DFT results

PBEsol gives GeRb2SeTe [P21/m, no. 11] a d_avg (Rb site to first-shell neighbours) of 3.480 angstrom. TASK gives CaMgSe2 [R3m, no. 160] an electron band mass of 0.73 m_0. PBEsol gives Ba2Cd3Ge4Mg [C222, no. 21] ((001) plane strained biaxially by -0.5%) an energy difference ΔE with respect to the unstrained lattice of 0.255 meV per atom and an average of the two in-plane principal stresses (tension taken as positive) of -0.455 GPa. optB88-vdW+U+SOC gives PrAlO3 [R-3c] a magnetic moment per atom of 0.4 μ_B/atom. AFQMC gives B4N3P [Imm2, no. 44] a cohesive energy per atom of 5.988 eV/atom. r2SCAN predicts that SrH2GeO2BrCl [Cm] (remark: without LO-TO splitting) has a highest-frequency Γ mode without LO–TO splitting of 3695 1/cm. PBEsol gives Ba2GeO6Zr [P4/mmm, no. 123] an incompressibility of 163 GPa. HSE06 predicts that O4PtRu [Cmmm, no. 65] (+2.4% biaxial strain in (001), no Poisson relaxation) (remark: doubtful: the run may have ended in a false, metastable or unconverged electronic or spin state) has a lowest q = 0 optical phonon frequency ν_opt (minus sign if imaginary) of -1395 1/cm. PET-OMAD-S+D3(BJ) (machine-learned potential) predicts that HgMgO3Zn [P2/m, no. 10] (uniaxially strained by -1% along [001]) has a volume per atom of 11 A^3/atom. PET-OMat-S (machine-learned potential) predicts that RhWZr2 [P4/mmm, no. 123] has a VRH shear modulus G of 54.38 GPa, an E_Hill of 146.8 GPa, an elastic constant C11 of 231.3 GPa, an elastic constant C12 of 155.1 GPa, an elastic constant C13 of 109.2 GPa and an elastic constant C33 of 261.0 GPa. rev-vdW-DF2 predicts that AlGaO2 [R-3m, no. 166] (uniaxially strained by +2.4% along [1-100]) has a theoretical VBM–CBM gap of 0.0 eV. B3LYP+SOC predicts that Br2CsF2Rb [I4mm, no. 107] (pressure: 1 GPa) has a volume per atom of 30 A^3/atom. SCAN+rVV10 gives MgAg2SiS4 [I-42m] a volume per atom of 21 A^3/atom. r2SCAN predicts that BaSrSi8O18 [P312] has an electron band mass of 0.56 m_0. PBEsol gives C6Si5W [P3m1, no. 156] a DOS near EF (about ±0.4 eV) of 0.181 states/eV per atom, a VRH shear modulus G of 153.6 GPa, an E_Hill of 376.2 GPa, an elastic constant C11 of 468.3 GPa, an elastic constant C12 of 125.3 GPa and an elastic constant C13 of 85.11 GPa. LDA predicts that AuLiZr2 [P4/mmm, no. 123] (using the Zr2PdAu cell parameters) has a DOS near EF (about ±0.2 eV) of 1.020 states/eV per atom and a mean Fermi speed of 3.929 10⁵ m/s.